With r2SCAN+rVV10 with spin–orbit coupling, we obtain for Si substitutional at the Se site of freestanding single-layer 1T-ZrSe₂ (remark: a shallow level, mostly set by the cell's size; depends on the cell's size; such values missed their lab check) a trap level Et − Ev (2+/+) of 0.30 eV, a trap depth Ec − Et (2+/+) of 0.39 eV and a vacuum-referenced (+2/+1) charge transition level of -5.53 eV.

Calculations on Ge incorporated on the Cd sublattice in sphalerite-type CdTe (net spin moment: 1 μB for charge +1, 0 μB for charge 0) with hybrid DFT (HSE06) yield a trap level Et − Ev (+/0) of 0.73 eV and a trap depth Ec − Et (+/0) of 0.79 eV. In the lab, CdTe (F-43m) shows a defect level below the conduction band of 0.95 eV (for Ge, deep donor, Cd site).

Calculations on Fe incorporated on the Ga sublattice paired with Zn incorporated on the Ga sublattice in α-GaN (spin magnetic moments of 4 and 5 μB in charge states 0 and -1, respectively, metastable in charge state 0) with DFT (r2SCAN) (remark: this method missed its lab check) yield a trap level Et − Ev (0/-) of 0.59 eV and a trap depth Ec − Et (0/-) of 1.77 eV.

With HISS, we obtain for a substitutional Al dopant paired with a Fe interstitial in Si-I (net spin moment: 4 μB for charge +1, 3 μB for charge 0) (remark: this method missed its lab check) a trap level Et − Ev (+/0) of 0.28 eV and a trap depth Ec − Et (+/0) of 1.14 eV.

Calculations on Li incorporated on the Ga sublattice paired with Zn incorporated on the Ga sublattice in β-Ga₂O₃ [C2/m] (most stable configuration of each charge state) with DFT (r2SCAN) (remark: the pair may not be bound; its two charges lie on unlike sites or axes; not checked against measurements) yield a trap level Et − Ev (-/2-) of 0.68 eV, a shift per unit pressure of the (-1/-2) defect level measured from the valence band edge, ET − EV of -8 meV/GPa and a d[EC − ε(-1/-2)]/dP of 53 meV/GPa.

With DD-RSH-CAM, we obtain for P on O's site in monoclinic HfO2 [P21/c] (on the 4e site with 3 Hf + 1 O neighbours at a mean 2.19 Å) (remark: an unsure finite-size correction; this method missed its lab check) a trap level Et − Ev (7+/5+) of 2.79 eV and a trap depth Ec − Et (7+/5+) of 4.05 eV.

Calculations on B incorporated on the Nb sublattice in rhombohedral LiNbO₃ [R3c] with DD-RSH-CAM (remark: the carriers may be the host's own; a charge may not be stable) yield a trap level Et − Ev (4+/3+) of 1.27 eV and a trap depth Ec − Et (4+/3+) of 4.92 eV.

With DD-r2SCAN, we obtain for the Mg–vacancy pair in diamond (C) (spin magnetic moments of 0 and 1 μB in charge states 0 and -1, respectively, metastable in charge state -1) (remark: may be a broken-symmetry spin state) a trap level Et − Ev (0/-) of 2.52 eV and a trap depth Ec − Et (0/-) of 3.06 eV.

Calculations on a substitutional C dopant paired with a substitutional N dopant in diamond-cubic Ge [Fd3̄m] (spin magnetic moments of 0 and 1 μB in charge states -1 and -2, respectively, metastable in charge state -1) with DFT (r2SCAN) (remark: it has rearranged away from the named sites; one charge is never the lowest (negative U); depends on the cell's size; this method missed its lab check) yield a trap level Et − Ev (-/2-) of 0.27 eV and a trap depth Ec − Et (-/2-) of 0.18 eV.

With r2SCAN with HSE06 band edges, we obtain for interstitial Fe in HfZrO4 [P21] (an ordered alloy) (remark: a lower state may be missing; less sure for a partly filled d or f shell; the host's gap may be too narrow) a trap level Et − Ev (4+/3+) of 1.21 eV, a trap depth Ec − Et (4+/3+) of 4.50 eV, a trap level Et − Ev (3+/2+) of 2.20 eV, a trap depth Ec − Et (3+/2+) of 3.51 eV, a trap level Et − Ev (2+/+) of 3.08 eV and a trap depth Ec − Et (2+/+) of 2.63 eV.

Calculations on B incorporated on the Si sublattice paired with a Si vacancy defect in 4H-SiC (most stable configuration of each charge state) with DFT (r2SCAN) (remark: the spin is unsure; the pair may not be bound; not checked against measurements) yield a trap level Et − Ev (-/2-) of 1.38 eV, a shift per unit pressure of the (-1/-2) defect level measured from the valence band edge, ET − EV of -2 meV/GPa and a d[EC − ε(-1/-2)]/dP of 5 meV/GPa.

With DFT (r2SCAN), we obtain for Ga on As's site next to N on As's site in zinc-blende GaAs [F-43m] (in its lowest form at each charge) (remark: the spin is unsure) a trap level Et − Ev (0/-) of 0.30 eV, a shift per unit pressure of the (0/-1) defect level measured from the valence band edge, ET − EV of -3 meV/GPa and a d[EC − ε(0/-1)]/dP of 113 meV/GPa.

Calculations on substitutional Mg on the S site in freestanding 2H-MoS₂ monolayer with dielectric-dependent range-separated hybrid r2SCAN (remark: such values missed their lab check) yield a trap level Et − Ev (0/-) of 2.23 eV, a trap depth Ec − Et (0/-) of 0.52 eV and a vacuum-referenced (0/-1) charge transition level of -4.43 eV.

Calculations on F incorporated on the O sublattice paired with a H interstitial in quartz (SiO₂) [P3₂21] (spin magnetic moments of 0 and 1 μB in charge states +2 and +1, respectively, metastable in charge state +1) with DFT (r2SCAN) (remark: one charge is never the lowest (negative U); the pair isn't bound at some charges; this method missed its lab check) yield a trap level Et − Ev (2+/+) of 3.87 eV and a trap depth Ec − Et (2+/+) of 2.74 eV.

With r2SCAN+rVV10 on r2SCAN geometries, we obtain for an Ru atom dissolved interstitially in amorphous CaMgSi₂O₆ (most stable site in each amorphous cell, cell-averaged) (remark: not checked against measurements; a learned potential made the glass) a trap level Et − Ev (4+/3+) of 0.36 eV, a trap level Et − Ev (3+/2+) of 1.40 eV, a trap level Et − Ev (2+/0) of 2.81 eV and a trap level Et − Ev (0/-) of 3.25 eV.

With hybrid DFT (HSE06), we obtain for a vacancy of Ge in rutile GeO2 [P42/mnm] (net spin 1 μB at charge -1 and 2 μB at charge -2, in a metastable form at charge -1) (remark: may be a broken-symmetry spin state) a trap level Et − Ev (-/2-) of 1.28 eV and a trap depth Ec − Et (-/2-) of 2.49 eV.

Calculations on Tc incorporated on the Zr sublattice in monoclinic ZrO₂ (net spin moment: 1 μB for charge -2, 2 μB for charge -3) with DFT (r2SCAN) (remark: the spin is unsure; one charge is never the lowest (negative U); one charge would lose its carrier to a band; this method missed its lab check) yield a trap level Et − Ev (2-/3-) of 4.26 eV and a trap depth Ec − Et (2-/3-) of -0.11 eV.

With HISS, we obtain for Ca incorporated on the Y sublattice in cubic Y₂O₃ [Ia3̄] (Y site, CN = 6 (O), d_avg = 2.28 Å, M = 2 μB (q = +1), 1 μB (q = 0)) (remark: the same atoms are lower as another defect; the host itself traps this carrier about as well; this method missed its lab check) a trap level Et − Ev (+/0) of 0.90 eV and a trap depth Ec − Et (+/0) of 5.52 eV.

With PBEsol on r2SCAN geometries, we obtain for interstitial La in a-SiCN:H with 21 at.% H (most stable site in each amorphous cell, cell-averaged) (remark: not checked against measurements; the glass is a bond-switching model; the guest binds to a flaw of the glass in some cells; inside a band) a trap level Et − Ev (3+/+) of -0.20 eV.

With PBEsol on r2SCAN geometries, we obtain for an Ta atom dissolved interstitially in amorphous Si₂N₂O (most stable site in each amorphous cell, cell-averaged) (remark: not checked against measurements; a learned potential made the glass; the guest binds to a flaw of the glass in some cells; this method may prefer other sites) a trap level Et − Ev (3+/2+) of 0.08 eV, a trap level Et − Ev (2+/+) of 0.52 eV and a trap level Et − Ev (+/0) of 1.67 eV.

With DD-r2SCAN, we obtain for Pb incorporated on the Al sublattice in alpha-Al₂O₃ [R3̄c] (net spin moment: 1 μB for charge 0, 0 μB for charge -1) a trap level Et − Ev (0/-) of 5.37 eV and a trap depth Ec − Et (0/-) of 4.78 eV.

Calculations on Ru incorporated on the Sn sublattice in ordered inverse spinel Zn₂SnO₄ [P4₁22] with r2SCAN with HSE06 band edges (remark: less sure for a partly filled d or f shell; a charge may not be stable; the host's gap may be too narrow) yield a trap level Et − Ev (0/-) of 3.23 eV and a trap depth Ec − Et (0/-) of 0.04 eV.

Calculations on Hf_Mo with adjacent adsorbed H in monolayer 2H-MoSe₂ without substrate with dielectric-dependent range-separated hybrid r2SCAN (remark: depends on the cell's size; the same atoms are lower as another defect; a charge is only barely stable; such values missed their lab check) yield a trap level Et − Ev (+/0) of 0.12 eV, a trap depth Ec − Et (+/0) of 2.31 eV and a vacuum-referenced (+1/0) charge transition level of -5.86 eV.

With hybrid DFT (HSE06), we obtain for Al on Zn's site next to a vacancy of Ga in InGaZnO4 [P2/m] (with its cations ordered, net spin 1 μB at charge +1 and 0 μB at charge 0) (remark: one charge is never the lowest (negative U)) a trap level Et − Ev (+/0) of 1.64 eV and a trap depth Ec − Et (+/0) of 1.38 eV.